Calculated properties

MACE-MPA-0 (machine-learned potential) gives SrMn2N3 (Cmcm) (-0.75% biaxial strain in the (010) plane) a volume of 13.5 Å³/atom.
rev-vdW-DF2 predicts that ZrV2Se4Te2 (P3m1, no. 156) (ferromagnetic configuration) has a volume of 23.1 Å³/atom.